{"formula": "bare diamond(100), with symmetric dimers (2×1)", "case": "etch step CHF3(g) → CF2 (near the surface, with no covalent bond to it) + F (on 1 C) + H (on 1 C) (CHF3 breaking its C-F bond), 1.01 nm² cell", "xc": "r2SCAN+rVV10", "remark": "other bonds change too; r2SCAN+rVV10's magnetism here may be an artefact", "μ_⊥(TS) − μ_⊥(initial surface) per cell, positive toward the vacuum [e Å]": 0.32}
{"formula": "Rh substituting for one Mo atom 0.7 Å beneath the stepped Mo(321) surface", "xc": "BEEF-vdW on rescaled rev-vdW-DF2 geometries", "remark": "the same calculation in rev-vdW-DF2 missed its lab check on pure metals", "E_f(Rh_Mo) with respect to solid Rh and Mo [eV]": -0.32, "segregation energy E_seg with respect to the same type of site at a depth of 4.0 Å (negative if this site is favoured) [eV]": -0.80}
{"formula": "hydroxylated hexagonal La₂O₃(0001) (10.0 OH/nm²)", "case": "Ta atom (in C8H20N2OTa; bonded to 2 N and O, and to 2 O of the surface) of the adsorbed product of the step O-Ta(NtBu)(NEt2)2* + H2O → O-Ta(NtBu)(NEt2)(OH)* + HNEt2 (earlier: Ta(NtBu)(NEt2)3 binds at O-H and loses NEt2 as HNEt2), surface coverage 0.83 nm⁻²", "xc": "PBEsol ΔSCF on r2SCAN+rVV10 geometries", "remark": "its lab check passed, but had no case like this; one of several forms of this termination; the surface is metastable, as it has a lower form; its calibration, in a metal, may not carry over; the product may have lower forms; a little less sure, as it converged slowly; less sure for a transition metal in a compound", "Ta 4f7/2 binding energy (referenced to the vacuum level of the adsorbate-free surface, calibrated to one measured line) [eV]": 27.63}
{"formula": "cubic iridium", "sg": "Fm3̄m, cubic", "case": "random substitution of iridium by tin, 5.8 defects per 100 lattice sites", "xc": "GGA-PBEsol", "shortest Sn–Sn distance [angstrom]": 2.92, "minimum interatomic distance r_min for Sn-Ir pairs [angstrom]": 2.66, "shortest Ir–Ir distance [angstrom]": 2.64}
{"formula": "reaction WOCl₄* → WOCl₃* + Cl* on Si-terminated tetragonal WSi₂(112) precovered with 4.8 CH₃ per nm²", "case": "in-plane cell area 1.24 nm²", "xc": "harmonic transition-state theory on r2SCAN+rVV10//rev-vdW-DF2", "remark": "the same calculation in rev-vdW-DF2 missed its lab check on clean surfaces' barriers; includes a transfer of charge that depends on the cell, and is probably overstated; the surface itself rearranges; the layer rearranges into a higher form than its reference, and a lower one may exist; DFT didn't follow the whole path; may be too fast, as any rise to the separated fragments isn't counted", "log10(k_1/s⁻¹), forward step, T = 200 °C": -1.7, "log10(k_1/s⁻¹), forward step, T = 300 °C": 0.7, "log10(k_1/s⁻¹), forward step, T = 400 °C": 2.3}
{"formula": "(100) facet of HfF₄", "case": "ligand transfer F* + BF2Cl → Cl* + BF3, which hands Cl to a top Hf atom (originally bonded to 6 F), surface area of 1.52 nm² per cell", "xc": "ωB97M-V//r2SCAN+rVV10", "remark": "not checked against measurements", "energy of the deepest minimum found relative to the separated reactants [eV]": -1.30, "reaction energy from the deepest bound state found to the separated products [eV]": 0.88}
{"formula": "Si(111), with one OH on each top Si atom", "case": "ordered monolayer of the silanetriol C4H12O3Si (O-H* + R-Si(OH)3 → O-Si(OH)2R* + H2O, R = butyl), packing density 3.13 molecules/nm², 2 per supercell", "xc": "r2SCAN+rVV10 on rev-vdW-DF2 geometries", "remark": "not checked against measurements; the silanes aren't cross-linked", "ΔE_rxn per molecule (vs uncoated surface + gas, negative if favourable) [eV]": -1.20}
{"formula": "oxygen-modified germanium (100) (starting surface: clean, p(2×2) asymmetric dimers, amount added: 18.8 atoms/nm²)", "case": "recoil ejection of GeO from the surface, GeO kicked as a unit along the outward surface normal, shared ligands included, bound by 3 Ge-O and 1 O-Ge bonds, Ge 1.11 Å below the topmost atom, 1.28 nm² supercell, T = 0 K", "xc": "r²SCAN", "remark": "Bader's method divides the host's own bonds unreliably", "atoms-in-molecules (AIM) charge on the kicked Ge before the impulse [e]": 2.32, "pre-recoil average Bader net charge of the germanium atoms bonded to it [e]": 1.31}